| Compound | Case | Method | Remark | ⁷¹Ga quadrupole coupling constant (C_Q) [MHz] | Asymmetry ηQ of the quadrupole coupling tensor |
|---|---|---|---|---|---|
| a-InGaZnO4 obtained at a quenching rate of 3 K ps⁻¹ | Ga atom (bonded to 5 O; 3.89 Å from the defect) at an O vacancy (charge +2; the missing O was bonded to 1 In, 1 Ga and 2 Zn; nearest metals Ga at 1.9 Å, In at 2.1 Å, Zn at 2.5 Å, Zn at 2.5 Å and In at 3.7 Å) | DFT-r2SCAN | such values missed their lab check; a learned potential made the glass | 21.3 | 0.58 |